First-principles data

Compound & System & Theory & Remark & Result \\
\hline
gaseous PCl2(OSiMe3) & name: dichloro(trimethylsiloxy)phosphine & G0W0@ωB97X-D3(BJ)//ωB97X-D3(BJ) & not checked against measurements & binding energy of occupied level 14, counted from the highest, with levels of like energy grouped 20.2 eV; binding energy of occupied level 15, counted from the highest, with levels of like energy grouped 22.4 eV; binding energy of occupied level 16, counted from the highest, with levels of like energy grouped 23.4 eV; binding energy of occupied level 17, counted from the highest, with levels of like energy grouped 24.8 eV; binding energy of occupied level 18, counted from the highest, with levels of like energy grouped 26.0 eV; binding energy of occupied level 19, counted from the highest, with levels of like energy grouped 32.0 eV \\
gaseous Sn(NMe2)4 & name: tetrakis(dimethylamido)tin (TDMASn) & G0W0@ωB97X-D3(BJ)//ωB97X-D3(BJ) & not checked against measurements & binding energy of occupied level 14, counted from the highest, with levels of like energy grouped 17.1 eV; binding energy of occupied level 15, counted from the highest, with levels of like energy grouped 19.8 eV; binding energy of occupied level 16, counted from the highest, with levels of like energy grouped 20.4 eV; binding energy of occupied level 17, counted from the highest, with levels of like energy grouped 22.7 eV; binding energy of occupied level 18, counted from the highest, with levels of like energy grouped 27.2 eV \\
gaseous ZnEt(OiPr) & name: ethyl(isopropoxo)zinc & G0W0@ωB97X-D3(BJ)//ωB97X-D3(BJ) & not checked against measurements & binding energy of occupied level 14, counted from the highest, with levels of like energy grouped 17.0 eV; binding energy of occupied level 15, counted from the highest, with levels of like energy grouped 17.0 eV; binding energy of occupied level 16, counted from the highest, with levels of like energy grouped 19.1 eV; binding energy of occupied level 17, counted from the highest, with levels of like energy grouped 20.2 eV; binding energy of occupied level 18, counted from the highest, with levels of like energy grouped 22.4 eV; binding energy of occupied level 19, counted from the highest, with levels of like energy grouped 23.9 eV \\
gaseous GaMe2(CH2Ph) & name: (benzyl)dimethylgallium & G0W0@ωB97X-D3(BJ)//ωB97X-D3(BJ) & not checked against measurements & binding energy of occupied level 14, counted from the highest, with levels of like energy grouped 16.9 eV; binding energy of occupied level 15, counted from the highest, with levels of like energy grouped 18.8 eV; binding energy of occupied level 16, counted from the highest, with levels of like energy grouped 19.6 eV; binding energy of occupied level 17, counted from the highest, with levels of like energy grouped 21.6 eV; binding energy of occupied level 18, counted from the highest, with levels of like energy grouped 23.4 eV; binding energy of occupied level 19, counted from the highest, with levels of like energy grouped 24.2 eV \\
gaseous ZnCl(OPh) & name: chloro(phenoxo)zinc & G0W0@ωB97X-D3(BJ)//ωB97X-D3(BJ) & not checked against measurements & binding energy of occupied level 14, counted from the highest, with levels of like energy grouped 17.1 eV; binding energy of occupied level 15, counted from the highest, with levels of like energy grouped 18.6 eV; binding energy of occupied level 16, counted from the highest, with levels of like energy grouped 18.7 eV; binding energy of occupied level 17, counted from the highest, with levels of like energy grouped 19.6 eV; binding energy of occupied level 18, counted from the highest, with levels of like energy grouped 20.0 eV; binding energy of occupied level 19, counted from the highest, with levels of like energy grouped 23.1 eV \\
gaseous TeMe(OSiMe3) & name: methyl(trimethylsiloxo)tellurium & G0W0@ωB97X-D3(BJ)//ωB97X-D3(BJ) & not checked against measurements & binding energy of occupied level 14, counted from the highest, with levels of like energy grouped 23.0 eV; binding energy of occupied level 15, counted from the highest, with levels of like energy grouped 29.5 eV \\
gaseous SnCl(NMe2) & name: chloro(dimethylamido)tin & G0W0@ωB97X-D3(BJ)//ωB97X-D3(BJ) & not checked against measurements & binding energy of occupied level 14, counted from the highest, with levels of like energy grouped 27.6 eV \\
gaseous Ga(allyl)3 & name: tris(allyl)gallium & G0W0@ωB97X-D3(BJ)//ωB97X-D3(BJ) & not checked against measurements & binding energy of occupied level 14, counted from the highest, with levels of like energy grouped 24.7 eV; binding energy of occupied level 15, counted from the highest, with levels of like energy grouped 25.1 eV; binding energy of occupied level 16, counted from the highest, with levels of like energy grouped 25.2 eV; binding energy of occupied level 17, counted from the highest, with levels of like energy grouped 25.2 eV; binding energy of occupied level 18, counted from the highest, with levels of like energy grouped 25.3 eV; binding energy of occupied level 19, counted from the highest, with levels of like energy grouped 25.3 eV \\